First-principles data

We ran r²SCAN ΔSCF on HSE06 geometries on a Ge atom (bonded to 3 Si at 2.40 to 2.69 Å and 1 Ge at 2.45 Å; 3.5 Å from the defect's centre; 4.7 Å into the Si0.5Ge0.5 from the interface) at a Ge vacancy (charge -2; 2.1 Å into the Si0.5Ge0.5 from the interface) in a stack of Si₀.₅Ge₀.₅ biaxially strained to match the underlying Si(001) substrate (remark: atoms' shifts narrowly missed their lab check; one small model of the interface) and found that its core-level Ge 2p binding-energy shift (relative to the same atom without the defect) is -0.85 eV.